DFT results

With r²SCAN molecular dynamics, we obtain for a recoil event initiated on the silicon sublattice of silicon(IV) oxide (α-quartz type, PKA coordinated by 4 O, 180-atom supercell, 0 K, recoil direction [-0.41 0.18 0.24 -1], 51° from the direction to a bonded neighbor, impact parameter 1.2 Å with the O atom 1.1 Å ahead, PKA energy 39.1 eV, single trajectory) a number of vacant O sites left of 0.00, a number of vacant Si sites left of 1, a number of atoms left out of place (interstitial, shifted or on another element's site) of 9, a number of atoms that took a like atom's site of 0.00 and a final distance of the struck atom from its site of 6.4 Å.